First-principles data

formula, system, theory, ground state multiplicity M
gaseous BFCl⁻, anion of: chlorofluoroboron, ωB97M-V//ωB97X-D3(BJ), 1